Calculated properties

[a mean-field microkinetic model on r2SCAN+rVV10//rev-vdW-DF2 (worse than guessing on published processes)] thermal ALD of Ru on Ru(0001) from [RuCl2(CO)3]2, then CH3CH2OH, doses: 10 Pa for 2 s then 100 Pa for 10 s, with 5 s purges (remark: this model missed its lab check; the model has no sink for the precursor's carbon, so any that stays limits growth; no growth of Ru; that may be false, as this functional puts deposition too far uphill): net Ru gain per ALD cycle at a substrate temperature of 100 °C = 0.00 atoms/nm², net Ru gain per ALD cycle at a substrate temperature of 200 °C = 0.00 atoms/nm², net Ru gain per ALD cycle at a substrate temperature of 300 °C = 0.026 atoms/nm²